Computed values

Q: What does spin-polarized r2SCAN+rVV10 on geometries relaxed without spin give for a shorted capacitor of tetragonal (P4mm) BaTiO3 (001) between V(001) electrodes (16 cation planes thick, ending in TiO2 below and BaO above, bcc V strained to fit the film, abrupt single-domain model, polarized away from the top interface) (remark: the same calculation in HSE06 missed its lab check; the electrode is strained by up to 5.9%; carriers spilled into the film in r2SCAN+rVV10, so barriers and fields reflect a pinned band edge, not the interface)?
A: The EC − EF at the interface that the polarisation points away from is -0.38 eV, the electron Schottky barrier height with polarization pointing toward the interface is -0.04 eV, the hole Schottky barrier height with polarization pointing away from the interface is 2.60 eV and the hole SBH at the interface on the head side of the polarization vector is 2.27 eV.